Simulation summary

Crystal & Symmetry & Functional & Conduction-band effective mass [mₑ] \\
\hline
KSnVO$_5$ & C2/c & r²SCAN & 1.10 \\
CsCaTaS4 & P21/m & r2SCAN+rVV10 & 1.60 \\
MnSiF$_6$·6H$_2$O & P$\bar{3}$ & r2SCAN+U+rVV10 & 0.57 \\
HgCdS2 & P3m1 & r2SCAN+rVV10 & 0.09 \\
Cs$_2$AcScSe$_4$ & P2/m & r2SCAN+rVV10 & 0.67 \\
Pa$_2$O$_2$SeS$_2$ & R$\bar{3}$m & r2SCAN+rVV10 & 4.50 \\
BaCaTe$_2$ & Pmmn & r2SCAN+rVV10 & 0.39 \\
SrCoWO$_6$ & C2 & r2SCAN+U & 16.00 \\
Rb$_3$Pr$_3$ZrS$_8$ & R$\bar{3}$m & r2SCAN+rVV10 & 0.67 \\
Y2O2(SeO4) & I41/acd & r²SCAN & 0.84 \\
Ba$_2$Ag$_2$TeSe$_2$ & C2/m & r2SCAN+rVV10 & 0.27 \\
Tm$_3$GaO$_6$ & Cmc2$_1$ & r²SCAN & 0.45 \\
TlCrTeO$_6$ & P$\bar{3}$1c & r²SCAN & 0.32 \\
Pt$_2$In$_{14}$Ga$_3$O$_8$F$_{15}$ & R$\bar{3}$ & r²SCAN & 0.58 \\
Ru$_2$SeS$_3$ & P2$_1$ & r²SCAN & 0.38 \\
Ra$_2$ScPuO$_6$ & Fm$\bar{3}$m & r²SCAN & 22.00 \\
CsKHfSe$_3$ & C2/c & r2SCAN+rVV10 & 1.60 \\
MgSn$_3$Br$_2$Cl$_6$ & C2/m & r2SCAN+rVV10 & 0.76 \\
C$_2$H$_6$N$_6$ & P2$_1$/c & r2SCAN+rVV10 & 18.00 \\
RbKNaBr$_3$ & P2$_1$/m & r2SCAN+rVV10 & 0.39 \\
Nd$_2$MoO$_6$ & I4$_1$/acd & r²SCAN & 4.00 \\
zinc fluoroborate & C2/c & r2SCAN+rVV10 & 0.86 \\
Pu$_2$Si$_2$O$_7$ & C2/m & r²SCAN & 25.00 \\
SrPtGeO$_6$ & P$\bar{3}$1c & r²SCAN & 13.00 \\